Simulation summary

Task: estimate the r²SCAN result for BeO (beryllium oxide) (P6₃mc) (wurtzite structure, in tension along [0001], other stresses relaxed).
Answer: volume change (at 11.2% tensile strain) 9.2 % and volume change (at 12.5% tensile strain) 10.6 %

Task: estimate the r²SCAN result for WC (tungsten carbide) (P6̄m2) (WC-type structure, under a constant hydrostatic pressure of 4 GPa, in shear on (0001) along [1-100], other stresses relaxed, stress and strain counted from the hydrostatic state).
Answer: volume change (at 1.4% shear strain) 0.0 %, volume change (at 3.5% shear strain) 0.1 %, volume change (at 7% shear strain) 0.4 %, volume change (at 10.5% shear strain) 0.8 %, volume change (at 12.2% shear strain) 1.1 % and volume change (at 14% shear strain) 1.4 %

Task: estimate the r²SCAN result for NbN (niobium nitride) (Fm3̄m) (in uniaxial strain normal to (110), lateral lattice held) (remark: in r2SCAN the structure is unstable, or nearly so, even before it's strained).
Answer: volume change (at 36% tensile strain) 36.0 %, volume change (at 39% tensile strain) 39.0 %, volume change (at 42% tensile strain) 42.0 %, volume change (at 45% tensile strain) 45.0 % and volume change (at 48% tensile strain) 48.0 %

Task: estimate the r²SCAN result for CoAl (cobalt aluminide) (Pm3̄m) (in tension along [100], other stresses relaxed) (remark: run without spin, though a magnetic state lies lower at the highest stress; past the first instability in r2SCAN).
Answer: volume change (at 57.5% tensile strain) 24.8 %, volume change (at 60% tensile strain) 26.4 %, volume change (at 62.5% tensile strain) 27.9 %, volume change (at 65% tensile strain) 29.3 %, volume change (at 67.5% tensile strain) 31.2 % and volume change (at 70% tensile strain) 32.6 %